| Crystal | Symmetry | System | Method | Calculated E_gap [eV] |
|---|---|---|---|---|
| Sr1.476Ca1.524SnO | #221 | chemically disordered alloy | HSE06 | 0.26 |
| Ge64O | #215 | - | r2SCAN | 0.00 |
| GaN1−xPx (x = 0.067) | #186 | chemically disordered alloy | HSE06 | 2.37 |
| Cu0.875Ag0.125GaS2 | I-42d | random alloy | HSE06 | 2.11 |
| GdAl0.375Ga0.625O3 | Pnma | random alloy | HSE06 | 6.36 |
| Zn(VxRh1−x)2O4 (x = 0.75) | #88 | chemically disordered alloy | HSE06 | 2.83 |
| AgGa(Te1−xSx)2 (x = 0.75) | #122 | chemically disordered alloy | HSE06 | 1.46 |
| Mo(Se1−xTex)2 (x = 0.6335) | #194 | chemically disordered alloy | HSE06 | 1.29 |
| MgxZn1−xWO4 (x = 0.75) | #13 | chemically disordered alloy | HSE06 | 4.73 |
| Cd3S4Zn | #215 | - | r2SCAN | 1.74 |
| SrMoxRu1−xO3 (x = 0.5) | #221 | chemically disordered alloy | HSE06 | 0.65 |
| MoxCr1−xTe2 (x = 0.875) | #194 | chemically disordered alloy | HSE06 | 0.65 |